Computed values

C26H17F2NO4 [P-1], at 6 GPa by SevenNet-0+D3(BJ) (machine-learned potential) (remark: without LO-TO splitting) -> top optical phonon 3449 cm⁻¹